{"formula": "monoclinic ZnCdHgO3", "sg": "C2/m", "xc": "BEEF-vdW", "remark": "doubtful: the gap is so narrow that the bands may be inverted", "hole effective mass (harmonic mean over directions) [m0]": 1.067}
{"formula": "orthorhombic Zr3AlN", "sg": "Cmcm", "xc": "DFT-r2SCAN", "N(E) within ~0.4 eV of EF [states/eV per atom]": 0.550}
{"formula": "IrNi4", "sg": "I4/m", "case": "(110) surface, 11.9 Å film", "xc": "DFT (LDA)", "remark": "doubtful", "WF [eV]": 4.58}
{"formula": "Y3Sc2InN6", "sg": "C2/m", "case": "(100) surface, 15.0 Å film", "xc": "r2SCAN+D3(BJ)", "valence band maximum below the vacuum level [eV]": 3.19}
{"formula": "monoclinic Ti3MoSi4", "sg": "Pm", "case": "neutral Ti-on-Mo antisite defect, 32-atom host supercell", "xc": "rSCAN", "N(E) within ~0.4 eV of EF [states/eV per atom]": 0.505}
{"formula": "tetragonal AgSn4Sb5", "sg": "I4/mmm", "xc": "r2SCAN+SOC", "calculated bandgap energy [eV]": 0.00}
{"formula": "tetragonal CoCu3Al", "sg": "I4mm", "case": "(110) surface plane, 7.5 Å thick film", "xc": "DFT (LDA)", "remark": "doubtful: it includes the strain energy of another functional's geometry", "surface energy per unit area [J m-2]": 1.88}
{"formula": "tetragonal YPd4P2", "sg": "P42/mnm", "case": "neutral Pd-on-P antisite defect, pure-element reservoirs, 28-atom supercell", "xc": "DFT-PBEsol", "formation energy E_f [eV]": 1.97}
{"formula": "rhombohedral Ca4Au3Bi", "sg": "R-3m", "xc": "DFT-r2SCAN", "calculated bandgap energy [eV]": 0.00}
{"formula": "rhombohedral Hf2GaN", "sg": "R-3m", "case": "Ta-for-Hf substitution, 1 of 14 replaced", "xc": "DFT-r2SCAN", "substitution energy E_sub [eV]": 1.14}
{"formula": "PtAl4Si", "sg": "R-3m", "xc": "MACE-MPA-0 (machine-learned potential)", "remark": "without LO-TO splitting", "top zone-centre optical mode [cm⁻¹]": 287}
{"formula": "tetragonal Hf4ZrCN4", "sg": "I4mm", "case": "As-for-N substitution (site 1 of 4), 1 of 20 replaced", "xc": "TM", "N(E) within ~0.4 eV of EF [states/eV per atom]": 0.272}
{"formula": "tetragonal BaPd2SnSb", "sg": "P4/nmm", "case": "(100) surface plane, 4.7 Å thick film", "xc": "DFT-r2SCAN", "surface energy per unit area [J m-2]": 0.71}
{"formula": "triclinic Sn2HgBi2", "sg": "P-1", "case": "(001) surface plane, 11.5 Å thick film", "xc": "DFT (LDA)", "WF [eV]": 4.36}
{"formula": "monoclinic Hf3S2Se2Te2", "sg": "C2", "case": "isolated sheet, 2 layers thick", "xc": "rev-vdW-DF2", "calculated bandgap energy [eV]": 0.23}
{"formula": "trigonal SrSnTeO6", "sg": "P312", "case": "(11-20) surface plane, 8.0 Å thick film", "xc": "DFT-HSE06", "average distance from each atom to its closest neighbor [angstrom]": 1.944, "extent of the slab's atomic coordinates along the surface normal [angstrom]": 7.334, "minimum interatomic distance [angstrom]": 1.797}